First-principles data

With r²SCAN, we obtain for a Ga atom (bonded to 4 O; 2.45 Å from the defect) at interstitial H (charge -1; as a hydroxyl; nearest metals Ga at 2.4 Å, Ga at 2.5 Å, Zn at 2.5 Å, Ga at 2.8 Å and In at 2.8 Å) in amorphous InGaZnO4 (cooled at 3 K/ps) (remark: not checked against measurements; a learned potential made the glass; the structure isn't a minimum in HSE06; metals trap two of the electrons, and in HSE06 such forms are almost never as stable as charge +1; includes a lasting rearrangement of the glass; without the cell's charged background, about 0.2 eV higher per unit of positive charge; with the core hole its sign may differ) an initial-state Ga 1s core-level binding energy shift relative to the Ga average in the defect-free film of -0.09 eV and an initial-state gallium 1s core-electron binding energy minus that of the same atom without the defect of -0.31 eV.